bare monoclinic ZrO2(-111), surface Zr atom (bonded to 5 O, and to Cl of the adsorbate; 0.8 Å below the adsorbate-free surface's top heavy atom) beside the adsorbed product of the step TiCl3* → TiCl2* + Cl* (earlier: TiCl4 dissociates at its bond to Cl), coverage 0.75 per nm² by PBEsol ΔSCF on r²SCAN+rVV10 geometries (remark: its lab check passed, but had no case like this; the product may have lower forms; less sure for a transition metal in a compound) -> Zr 3d5/2 binding energy shift relative to the substrate peak 0.02 eV